DFT-PBEsol gives an aluminum substitutional on indium (AlIn) in InCu2BaS4 (I-42m, no. 121) (substitution level 1/4) a density of electronic states g(E) within roughly 0.4 eV on either side of the Fermi level of 0.348 states/eV per atom.

DFT-r2SCAN predicts that Cu2AgMg3 (P4/mmm, no. 123) has a density of electronic states g(E) within roughly 0.2 eV on either side of the Fermi level of 0.308 states/eV per atom.

DFT-PBEsol gives the (110) surface of Fr2NaFeCl6 (Fm-3m) (11.0 Å film) a largest atomic spin magnetic moment of 3.892 Bohr magnetons.

r2SCAN+D3(BJ)-ATM predicts that VZnScO4 (Imma, no. 74) (remark: doubtful: the cell's symmetry or starting geometry may have kept it from a lower structure) has a density of electronic states g(E) within roughly 0.4 eV on either side of the Fermi level of 0.249 states/eV per atom.